Calculated properties

[rev-vdW-DF2] tetragonal ordered PbTe0.5S0.5(110) surface in P4/mmm, 12.6 Å film: CBM depth below vacuum = 4.10 eV
[PBE] AlN3Sc2, (001) slab, about 13 Å thick, with Y for the outermost Sc: CBM depth below vacuum = 1.71 eV
[SCAN] zinc-blende GaAs in F-43m, (110) surface, 16.0 Å film: CBM depth below vacuum = 3.98 eV; vs observed: electron affinity 4.07 eV (single crystal, (110) face, photoelectric threshold minus gap)
[HSE06] Bi2InSbTe6, neutral Te vacancy (site 5 of 6) in a sheet, 20-atom cell (remark: doubtful): CBM depth below vacuum = 4.53 eV
[revTPSS] rhombohedral ordered Cs0.5Rb0.5H(11-20) surface in R-3m, 10.7 Å film: CBM depth below vacuum = 0.66 eV
[PBE] alpha-SSn(010) surface, 6.0 Å film: CBM depth below vacuum = 4.25 eV; vs observed: SSn (Pnma): electron affinity 3.65 eV (single crystal, 300 K, XPS and IPES)
[HSE06@PBE] trigonal Bi2Mg2Sr(11-20) surface in P-3m1, 9.7 Å film: CBM depth below vacuum = 3.17 eV
[r²SCAN] laurionite-type BrHOPb(100) surface, 3.6 Å film: CBM depth below vacuum = 3.11 eV